Simulation summary

Crystal & Symmetry & System & Method & Remark & Result \\
\hline
ordered Sn0.0625Ge0.0625Si0.875 & Cm, No. 8 & neutral Si monovacancy (site 5 of 10), cell size N_atoms = 32 & GGA-PBEsol & doubtful & total spin magnetic moment of the cell 0.144 μB; maximum site-projected spin moment 0.018 μB \\
InGaAs2 & P3m1 & (11-20) surface, 6.2 Å film & GGA-PBEsol & - & E_surf 0.5 J/m² \\